Q: What does r2SCAN meta-GGA give for BAs (boron monoarsenide) [F-43m] (under (111)[-1-12] shear, all other stress components relaxed)?
A: The bond distance r_B–As (bond with the largest elongation, shear strain 0%) is 2.072 Å, the bond distance r_B–As (bond with the largest elongation, shear strain 1.4%) is 2.073 Å, the bond distance r_B–As (bond with the largest elongation, shear strain 3.5%) is 2.074 Å, the bond distance r_B–As (bond with the largest elongation, shear strain 7%) is 2.080 Å, the bond distance r_B–As (bond with the largest elongation, shear strain 10.5%) is 2.089 Å and the bond distance r_B–As (bond with the largest elongation, shear strain 14%) is 2.103 Å.